Computed values

Q: What does PBE give for orthorhombic RbCuS (Cmcm)?
A: The calculated least direct gap is 1.76 eV.